DFT results

CoFCl⁻ formation by electron attachment to gas-phase CoFCl2 with loss of a neutral chlorine atom / B2GP-PLYP-D3(BJ)//ωB97X-D3(BJ) (remark: not checked against measurements; spin-contaminated) / thermochemical threshold Eth(0 K) -0.39 eV